First-principles data

According to HSE06 with spin–orbit coupling, p-type transport in monoclinic Ag2In2SiSe6 (space group Cc) has a Seebeck coefficient S at T = 300 K and doping concentration 1e+18 cm⁻³ of 506 μV K⁻¹, a Seebeck coefficient S at T = 300 K and doping concentration 1e+19 cm⁻³ of 312 μV K⁻¹, a Seebeck coefficient S at T = 300 K and doping concentration 1e+20 cm⁻³ of 152 μV K⁻¹ and a Seebeck coefficient S at T = 300 K and doping concentration 1e+21 cm⁻³ of 68 μV K⁻¹.

According to r²SCAN with spin–orbit coupling, p-type transport in monoclinic scandium osmium chloride Sc4OsCl4 (space group C2/c) (remark: The undoped crystal's own electrons and holes change the coefficient by 10 μV/K or more up to 10¹⁸ per cm³ at 600 K and up to 10²⁰ at 900 K, and the second set's often at heavier doping and lower temperature too. Those values hang on the gap, and on giving electrons and holes the same relaxation time. r2SCAN usually makes a gap too narrow. HSE06 gives these bands a gap of 1.30 eV) has a Seebeck coefficient S at T = 300 K and doping concentration 1e+18 cm⁻³ of 682 μV K⁻¹, a Seebeck coefficient S at T = 300 K and doping concentration 1e+19 cm⁻³ of 484 μV K⁻¹, a Seebeck coefficient S at T = 300 K and doping concentration 1e+20 cm⁻³ of 285 μV K⁻¹ and a Seebeck coefficient S at T = 300 K and doping concentration 1e+21 cm⁻³ of 84 μV K⁻¹.

According to r²SCAN with spin–orbit coupling, p-type transport in orthorhombic tin telluride SnTe (space group Pnma) (remark: The undoped crystal's own electrons and holes change the coefficient by 10 μV/K or more up to 10¹⁸ per cm³ at 300 K, up to 10¹⁹ at 600 K and up to 10²⁰ at 900 K, and the second set's often at heavier doping and lower temperature too. Those values, of which some even have their sign reversed, hang on the gap, and on giving electrons and holes the same relaxation time. r2SCAN usually makes a gap too narrow. HSE06 gives these bands a gap of 0.37 eV) has a Seebeck coefficient S at T = 300 K and doping concentration 1e+18 cm⁻³ of 361 μV K⁻¹, a Seebeck coefficient S at T = 300 K and doping concentration 1e+19 cm⁻³ of 206 μV K⁻¹, a Seebeck coefficient S at T = 300 K and doping concentration 1e+20 cm⁻³ of 69 μV K⁻¹ and a Seebeck coefficient S at T = 300 K and doping concentration 1e+21 cm⁻³ of 23 μV K⁻¹.

At the r²SCAN with spin–orbit coupling level, p-type transport in B1 BaSe shows a Seebeck coefficient S at T = 300 K and doping concentration 1e+18 cm⁻³ of 536 μV K⁻¹, a Seebeck coefficient S at T = 300 K and doping concentration 1e+19 cm⁻³ of 340 μV K⁻¹, a Seebeck coefficient S at T = 300 K and doping concentration 1e+20 cm⁻³ of 163 μV K⁻¹ and a Seebeck coefficient S at T = 300 K and doping concentration 1e+21 cm⁻³ of 86 μV K⁻¹.

At the HSE06 with spin–orbit coupling level, negative charge carriers (e⁻) in tetragonal TaO(AsO4) (space group P4/n) shows a Seebeck coefficient S at T = 300 K and doping concentration 1e+18 cm⁻³ of -488 μV K⁻¹, a Seebeck coefficient S at T = 300 K and doping concentration 1e+19 cm⁻³ of -293 μV K⁻¹, a Seebeck coefficient S at T = 300 K and doping concentration 1e+20 cm⁻³ of -123 μV K⁻¹ and a Seebeck coefficient S at T = 300 K and doping concentration 1e+21 cm⁻³ of -55 μV K⁻¹.

According to HSE06 with spin–orbit coupling, p-type transport in cubic bismuth tin oxide Bi12SnO20 (space group I23) has a Seebeck coefficient S at T = 300 K and doping concentration 1e+18 cm⁻³ of 590 μV K⁻¹, a Seebeck coefficient S at T = 300 K and doping concentration 1e+19 cm⁻³ of 394 μV K⁻¹, a Seebeck coefficient S at T = 300 K and doping concentration 1e+20 cm⁻³ of 210 μV K⁻¹ and a Seebeck coefficient S at T = 300 K and doping concentration 1e+21 cm⁻³ of 78 μV K⁻¹.

According to r²SCAN with spin–orbit coupling, p-type transport in huttonite (ThSiO4) has a Seebeck coefficient S at T = 300 K and doping concentration 1e+18 cm⁻³ of 632 μV K⁻¹, a Seebeck coefficient S at T = 300 K and doping concentration 1e+19 cm⁻³ of 434 μV K⁻¹, a Seebeck coefficient S at T = 300 K and doping concentration 1e+20 cm⁻³ of 241 μV K⁻¹ and a Seebeck coefficient S at T = 300 K and doping concentration 1e+21 cm⁻³ of 77 μV K⁻¹.

According to r²SCAN with spin–orbit coupling, negative charge carriers (e⁻) in cubic Zn2Ge3O8 (space group P4_332) has a Seebeck coefficient S at T = 300 K and doping concentration 1e+18 cm⁻³ of -335 μV K⁻¹, a Seebeck coefficient S at T = 300 K and doping concentration 1e+19 cm⁻³ of -154 μV K⁻¹ and a Seebeck coefficient S at T = 300 K and doping concentration 1e+20 cm⁻³ of -41 μV K⁻¹.

At the HSE06 with spin–orbit coupling level, negative charge carriers (e⁻) in monoclinic Zn2TeS (space group Cm) shows a Seebeck coefficient S at T = 300 K and doping concentration 1e+18 cm⁻³ of -264 μV K⁻¹, a Seebeck coefficient S at T = 300 K and doping concentration 1e+19 cm⁻³ of -101 μV K⁻¹ and a Seebeck coefficient S at T = 300 K and doping concentration 1e+20 cm⁻³ of -28 μV K⁻¹.

At the r²SCAN with spin–orbit coupling level, electrons in Cs2KBiF6 (space group Fm-3m) (remark: The electrons are so heavy that they may hop rather than move in bands, which the calculation assumes) shows a Seebeck coefficient S at T = 300 K and doping concentration 1e+18 cm⁻³ of -734 μV K⁻¹, a Seebeck coefficient S at T = 300 K and doping concentration 1e+19 cm⁻³ of -536 μV K⁻¹, a Seebeck coefficient S at T = 300 K and doping concentration 1e+20 cm⁻³ of -338 μV K⁻¹ and a Seebeck coefficient S at T = 300 K and doping concentration 1e+21 cm⁻³ of -144 μV K⁻¹.

According to r²SCAN with spin–orbit coupling, negative charge carriers (e⁻) in orthorhombic strontium lutetium oxide SrLu2O4 (space group Pnma) has a Seebeck coefficient S at T = 300 K and doping concentration 1e+18 cm⁻³ of -456 μV K⁻¹, a Seebeck coefficient S at T = 300 K and doping concentration 1e+19 cm⁻³ of -262 μV K⁻¹, a Seebeck coefficient S at T = 300 K and doping concentration 1e+20 cm⁻³ of -98 μV K⁻¹ and a Seebeck coefficient S at T = 300 K and doping concentration 1e+21 cm⁻³ of -24 μV K⁻¹.

At the r²SCAN with spin–orbit coupling level, negative charge carriers (e⁻) in tetragonal LaNbO4 shows a Seebeck coefficient S at T = 300 K and doping concentration 1e+18 cm⁻³ of -753 μV K⁻¹, a Seebeck coefficient S at T = 300 K and doping concentration 1e+19 cm⁻³ of -554 μV K⁻¹, a Seebeck coefficient S at T = 300 K and doping concentration 1e+20 cm⁻³ of -356 μV K⁻¹ and a Seebeck coefficient S at T = 300 K and doping concentration 1e+21 cm⁻³ of -161 μV K⁻¹.

At the r²SCAN with spin–orbit coupling level, negative charge carriers (e⁻) in trigonal BaCa2Bi2 intermetallic (space group P-3m1) (remark: The undoped crystal's own electrons and holes change the coefficient by 10 μV/K or more up to 10¹⁸ per cm³ at 900 K, and the second set's often at heavier doping and lower temperature too. Those values hang on the gap, and on giving electrons and holes the same relaxation time. r2SCAN usually makes a gap too narrow. HSE06 gives these bands a gap of 1.18 eV) shows a Seebeck coefficient S at T = 300 K and doping concentration 1e+18 cm⁻³ of -537 μV K⁻¹, a Seebeck coefficient S at T = 300 K and doping concentration 1e+19 cm⁻³ of -340 μV K⁻¹, a Seebeck coefficient S at T = 300 K and doping concentration 1e+20 cm⁻³ of -160 μV K⁻¹ and a Seebeck coefficient S at T = 300 K and doping concentration 1e+21 cm⁻³ of -42 μV K⁻¹.

At the HSE06 with spin–orbit coupling level, holes in alpha-GeSe (space group Pnma) shows a Seebeck coefficient S at T = 300 K and doping concentration 1e+18 cm⁻³ of 539 μV K⁻¹, a Seebeck coefficient S at T = 300 K and doping concentration 1e+19 cm⁻³ of 344 μV K⁻¹, a Seebeck coefficient S at T = 300 K and doping concentration 1e+20 cm⁻³ of 170 μV K⁻¹ and a Seebeck coefficient S at T = 300 K and doping concentration 1e+21 cm⁻³ of 57 μV K⁻¹.

According to r²SCAN with spin–orbit coupling, electrons in AlSiP3 (space group Pnma) (remark: The undoped crystal's own electrons and holes change the coefficient by 10 μV/K or more up to 10¹⁸ per cm³ at 600 K and up to 10¹⁹ at 900 K, and the second set's often at heavier doping and lower temperature too. Those values hang on the gap, and on giving electrons and holes the same relaxation time. r2SCAN usually makes a gap too narrow. HSE06 gives these bands a gap of 0.87 eV) has a Seebeck coefficient S at T = 300 K and doping concentration 1e+18 cm⁻³ of -404 μV K⁻¹, a Seebeck coefficient S at T = 300 K and doping concentration 1e+19 cm⁻³ of -214 μV K⁻¹ and a Seebeck coefficient S at T = 300 K and doping concentration 1e+20 cm⁻³ of -70 μV K⁻¹.

According to r²SCAN with spin–orbit coupling, electrons in Li4Sr3Si2N6 (space group C2/m) has a Seebeck coefficient S at T = 300 K and doping concentration 1e+18 cm⁻³ of -518 μV K⁻¹, a Seebeck coefficient S at T = 300 K and doping concentration 1e+19 cm⁻³ of -321 μV K⁻¹, a Seebeck coefficient S at T = 300 K and doping concentration 1e+20 cm⁻³ of -137 μV K⁻¹ and a Seebeck coefficient S at T = 300 K and doping concentration 1e+21 cm⁻³ of -33 μV K⁻¹.

At the r²SCAN with spin–orbit coupling level, holes in Ba2La2ZnW2O12 (space group R-3) (remark: The holes are so heavy that they may hop rather than move in bands, which the calculation assumes) shows a Seebeck coefficient S at T = 300 K and doping concentration 1e+18 cm⁻³ of 768 μV K⁻¹, a Seebeck coefficient S at T = 300 K and doping concentration 1e+19 cm⁻³ of 570 μV K⁻¹, a Seebeck coefficient S at T = 300 K and doping concentration 1e+20 cm⁻³ of 372 μV K⁻¹ and a Seebeck coefficient S at T = 300 K and doping concentration 1e+21 cm⁻³ of 179 μV K⁻¹.

According to r²SCAN with spin–orbit coupling, p-type transport in tetragonal cesium copper fluoride CsCuF4 (space group I4/mcm) (remark: The holes are so heavy that they may hop rather than move in bands, which the calculation assumes) has a Seebeck coefficient S at T = 300 K and doping concentration 1e+18 cm⁻³ of 799 μV K⁻¹, a Seebeck coefficient S at T = 300 K and doping concentration 1e+19 cm⁻³ of 601 μV K⁻¹, a Seebeck coefficient S at T = 300 K and doping concentration 1e+20 cm⁻³ of 402 μV K⁻¹ and a Seebeck coefficient S at T = 300 K and doping concentration 1e+21 cm⁻³ of 206 μV K⁻¹.

According to HSE06 with spin–orbit coupling, p-type transport in tetragonal Ca5Sb3F (space group I4/mcm) has a Seebeck coefficient S at T = 300 K and doping concentration 1e+18 cm⁻³ of 349 μV K⁻¹, a Seebeck coefficient S at T = 300 K and doping concentration 1e+19 cm⁻³ of 166 μV K⁻¹ and a Seebeck coefficient S at T = 300 K and doping concentration 1e+20 cm⁻³ of 56 μV K⁻¹.

According to HSE06 with spin–orbit coupling, p-type transport in tetragonal ZrSiTe (space group P4/nmm) has a Seebeck coefficient S at T = 300 K and doping concentration 1e+18 cm⁻³ of -5 μV K⁻¹, a Seebeck coefficient S at T = 300 K and doping concentration 1e+19 cm⁻³ of -5 μV K⁻¹, a Seebeck coefficient S at T = 300 K and doping concentration 1e+20 cm⁻³ of -6 μV K⁻¹ and a Seebeck coefficient S at T = 300 K and doping concentration 1e+21 cm⁻³ of -9 μV K⁻¹.

At the r²SCAN with spin–orbit coupling level, p-type transport in monoclinic strontium lanthanum oxide Sr3La4O9 (space group Cc) shows a Seebeck coefficient S at T = 300 K and doping concentration 1e+18 cm⁻³ of 703 μV K⁻¹, a Seebeck coefficient S at T = 300 K and doping concentration 1e+19 cm⁻³ of 505 μV K⁻¹, a Seebeck coefficient S at T = 300 K and doping concentration 1e+20 cm⁻³ of 307 μV K⁻¹ and a Seebeck coefficient S at T = 300 K and doping concentration 1e+21 cm⁻³ of 115 μV K⁻¹.

At the HSE06 with spin–orbit coupling level, electrons in CuZn2InSe4 (space group I-42m) shows a Seebeck coefficient S at T = 300 K and doping concentration 1e+18 cm⁻³ of -226 μV K⁻¹, a Seebeck coefficient S at T = 300 K and doping concentration 1e+19 cm⁻³ of -78 μV K⁻¹ and a Seebeck coefficient S at T = 300 K and doping concentration 1e+20 cm⁻³ of -22 μV K⁻¹.

According to HSE06 with spin–orbit coupling, holes in Ca2In2S5 (space group P-3m1) has a Seebeck coefficient S at T = 300 K and doping concentration 1e+18 cm⁻³ of 527 μV K⁻¹, a Seebeck coefficient S at T = 300 K and doping concentration 1e+19 cm⁻³ of 331 μV K⁻¹, a Seebeck coefficient S at T = 300 K and doping concentration 1e+20 cm⁻³ of 161 μV K⁻¹ and a Seebeck coefficient S at T = 300 K and doping concentration 1e+21 cm⁻³ of 33 μV K⁻¹.

According to r²SCAN with spin–orbit coupling, negative charge carriers (e⁻) in tetragonal Ca2Ga2SiO6(OH)2 (space group I-42m) has a Seebeck coefficient S at T = 300 K and doping concentration 1e+18 cm⁻³ of -394 μV K⁻¹, a Seebeck coefficient S at T = 300 K and doping concentration 1e+19 cm⁻³ of -204 μV K⁻¹ and a Seebeck coefficient S at T = 300 K and doping concentration 1e+20 cm⁻³ of -64 μV K⁻¹.